DFT (r2SCAN) run on AlxMo1−xP (x = 0.625) (F-43m, #216), statistically disordered mixed crystal (remark: The cell didn't keep the structure that is given, since its atoms lie 0.36 Å (rms) from their sites, so its values are those of a distorted form) finished: average magnitude of the local Mo spin moment (atomic spheres) = 0.19 μ_B
r2SCAN+rVV10 run on Ti3TeSe3 (C2/m), random alloy finished: average magnitude of the local Ti spin moment (atomic spheres) = 0.75 μ_B
r2SCAN+U run on NixFe1−xMoO4 (x = 0.75) (P2/c, #13), statistically disordered mixed crystal finished: average magnitude of the local Ni spin moment (atomic spheres) = 1.69 μ_B, average magnitude of the local Fe spin moment (atomic spheres) = 3.39 μ_B
r2SCAN+U run on CaNi0.75Fe0.25Si2O6 (C2/c), random alloy finished: average magnitude of the local Fe spin moment (atomic spheres) = 3.46 μ_B, average magnitude of the local Ni spin moment (atomic spheres) = 1.73 μ_B
DFT (r2SCAN) run on GdAlxGa1−xO3 (x = 0.875) (Pnma, #62), statistically disordered mixed crystal finished: average magnitude of the local Gd spin moment (atomic spheres) = 6.86 μ_B
r2SCAN+U run on ZnVRhO4 (I41/amd, #141), statistically disordered mixed crystal finished: average magnitude of the local V spin moment (atomic spheres) = 1.53 μ_B
DFT (r2SCAN) run on LaScxPd1−xO3 (x = 0.75) (Pnma, #62), statistically disordered mixed crystal finished: average magnitude of the local Pd spin moment (atomic spheres) = 0.39 μ_B
DFT (r2SCAN) run on (MoxCo1−x)2B (x = 0.25) (I4/mcm, #140), statistically disordered mixed crystal finished: average magnitude of the local Co spin moment (atomic spheres) = 1.32 μ_B, average magnitude of the local Mo spin moment (atomic spheres) = 0.12 μ_B
DFT (r2SCAN) run on (GdxY1−x)2WO6 (x = 0.25) (P212121, #19), statistically disordered mixed crystal finished: average magnitude of the local Gd spin moment (atomic spheres) = 6.86 μ_B
DFT (r2SCAN) run on MoxMn1−xB (x = 0.733) (Cmcm, #63), statistically disordered mixed crystal finished: average magnitude of the local Mn spin moment (atomic spheres) = 2.85 μ_B
DFT (r2SCAN) run on GdAlxSc1−xO3 (x = 0.625) (Pnma, #62), statistically disordered mixed crystal finished: average magnitude of the local Gd spin moment (atomic spheres) = 6.86 μ_B
r2SCAN+U run on Ni0.5Ca0.5Nb2O6 (Pbcn), random alloy finished: average magnitude of the local Ni spin moment (atomic spheres) = 1.72 μ_B
r2SCAN+U run on YxCa1−xTiO3 (x = 0.75) (Pnma, #62), statistically disordered mixed crystal finished: average magnitude of the local Ti spin moment (atomic spheres) = 0.52 μ_B
DFT (r2SCAN) run on Fe0.5Sn0.5Pt3 (Pm-3m), random alloy finished: average magnitude of the local Fe spin moment (atomic spheres) = 3.67 μ_B, average magnitude of the local Pt spin moment (atomic spheres) = 0.07 μ_B
r2SCAN+rVV10 run on SnxMn1−xS (x = 0.75) (Pnma, #62), statistically disordered mixed crystal (remark: The cell didn't keep the structure that is given, since its atoms moved up to 1.4 Å from their sites, so its values are those of a distorted form) finished: average magnitude of the local Mn spin moment (atomic spheres) = 4.20 μ_B
DFT (r2SCAN) run on Ni1.5Co1.5B (Pnma), random alloy finished: average magnitude of the local Ni spin moment (atomic spheres) = 0.22 μ_B, average magnitude of the local Co spin moment (atomic spheres) = 1.55 μ_B, average magnitude of the local B spin moment (atomic spheres) = 0.06 μ_B
DFT (r2SCAN) run on Al0.633Mn0.367As (F-43m), random alloy finished: average magnitude of the local Mn spin moment (atomic spheres) = 3.90 μ_B, average magnitude of the local As spin moment (atomic spheres) = 0.09 μ_B
DFT (r2SCAN) run on Sc0.75Zr2.25Fe2Si3 (Cmcm), random alloy finished: average magnitude of the local Fe spin moment (atomic spheres) = 2.03 μ_B
DFT (r2SCAN) run on Cr0.75Mn0.25Si (P213), random alloy finished: average magnitude of the local Cr spin moment (atomic spheres) = 1.51 μ_B, average magnitude of the local Mn spin moment (atomic spheres) = 1.85 μ_B, average magnitude of the local Si spin moment (atomic spheres) = 0.06 μ_B
r2SCAN+U run on MoxSn1−xO2 (x = 0.25) (P42/mnm, #136), statistically disordered mixed crystal finished: average magnitude of the local Mo spin moment (atomic spheres) = 1.15 μ_B
r2SCAN+U run on VxTi1−xO2 (x = 0.5) (Pnma, #62), statistically disordered mixed crystal finished: average magnitude of the local V spin moment (atomic spheres) = 0.78 μ_B
r2SCAN+U run on Ni0.75Mg0.25PdF6 (R-3), random alloy finished: average magnitude of the local Ni spin moment (atomic spheres) = 1.73 μ_B
DFT (r2SCAN) run on (GaxCo1−x)2O3 (x = 0.625) (C2/m, #12), statistically disordered mixed crystal finished: average magnitude of the local Co spin moment (atomic spheres) = 1.52 μ_B, average magnitude of the local O spin moment (atomic spheres) = 0.08 μ_B
DFT (r2SCAN) run on FexNb1−xB (x = 0.233) (Cmcm, #63), statistically disordered mixed crystal finished: average magnitude of the local Fe spin moment (atomic spheres) = 2.62 μ_B
DFT (r2SCAN) run on LaTi0.5Cr1.5Al20 (Fd-3m, #227), statistically disordered mixed crystal finished: average magnitude of the local Cr spin moment (atomic spheres) = 1.69 μ_B, average magnitude of the local Ti spin moment (atomic spheres) = 0.06 μ_B
DFT (r2SCAN) run on CoxRu1−xGa (x = 0.5) (Pm-3m, #221), statistically disordered mixed crystal finished: average magnitude of the local Co spin moment (atomic spheres) = 0.69 μ_B
DFT (r2SCAN) run on CoxCr1−xSi (x = 0.75) (P213, #198), statistically disordered mixed crystal finished: average magnitude of the local Co spin moment (atomic spheres) = 0.41 μ_B, average magnitude of the local Cr spin moment (atomic spheres) = 0.79 μ_B
DFT (r2SCAN) run on Gd3Nb0.5Sb0.5O7 (Cmcm, #63), statistically disordered mixed crystal (remark: The cell didn't keep the structure that is given, since the atoms of one kind of site moved 0.18 Å together, so its values are those of a distorted form) finished: average magnitude of the local Gd spin moment (atomic spheres) = 6.85 μ_B
r2SCAN+U run on SrMoxFe1−xO3 (x = 0.75) (P4/mmm, #123), statistically disordered mixed crystal finished: average magnitude of the local Fe spin moment (atomic spheres) = 3.90 μ_B, average magnitude of the local Mo spin moment (atomic spheres) = 0.82 μ_B
DFT (r2SCAN) run on AlxTi1−xN (x = 0.938) (P63mc, #186), statistically disordered mixed crystal finished: average magnitude of the local Ti spin moment (atomic spheres) = 0.53 μ_B
r2SCAN+U run on Y2MoTiO7 (I41/a, #88), statistically disordered mixed crystal finished: average magnitude of the local Mo spin moment (atomic spheres) = 1.11 μ_B
DFT (r2SCAN) run on YxNi1−xN (x = 0.933) (Fm-3m, #225), statistically disordered mixed crystal finished: average magnitude of the local Ni spin moment (atomic spheres) = 1.38 μ_B